Computed values

(La, V) co-doped monoclinic Hf0.5Zr0.5O2 (P21/c) with 9.38% La and 9.38% V on the cation sites, fully relaxed, single Hf13Zr13La3V3O64 SQS by r2SCAN+rVV10 -> mean Born dynamical charge of La 4.31 e, mean Born dynamical charge of Hf 5.27 e, mean Born dynamical charge of Zr 5.36 e, mean Born dynamical charge of V 5.49 e, mean Born dynamical charge of O -2.62 e